Calculated properties

the RPA on a reaction (on r2SCAN's orbitals) gives NaNbS2 [P63/mmc] a ΔE_RPA for loss of S(s) of 2.48 eV per S atom.
the RPA on a reaction (on r2SCAN's orbitals) predicts that AsS4Y [P-1, no. 2] has a ΔE_RPA for loss of S(s) of -0.40 eV per S atom.
the RPA on a reaction (on r2SCAN's orbitals) predicts that Ag2SiS3 [P21/c] has a ΔE_RPA for loss of S(s) of 0.41 eV per S atom.
the RPA on a reaction (on r2SCAN's orbitals) gives AgAlHg2S4 [I-42m, no. 121] a ΔE_RPA for loss of S(s) of 0.38 eV per S atom.
the RPA on a reaction (on r2SCAN's orbitals) gives Ag2S3Te [Cc, no. 9] a ΔE_RPA for loss of S(s) of 0.08 eV per S atom.
the RPA on a reaction (on r2SCAN's orbitals) gives P2S6Sn [R3, no. 146] a ΔE_RPA for loss of S(s) of 0.34 eV per S atom.